Crystal	Space group	Theory	Work function [eV]
(211)-oriented tetragonal YTh2Si2 surface	P4/mbm	r2SCAN meta-GGA	3.19